crystal  system  theory  spin density integrated over the atom's Voronoi cell [electrons]
c-Si  antimony–carbon complex (Sb_Si–Cᵢ), charge 0, spin 1/2, about Cs symmetry, nucleus: C with 3 Si at 1.77 to 1.80 Å, part of the defect, 1.77 Å from the atom with the most spin  DD-PBE0 on HSE06 geometries  0.011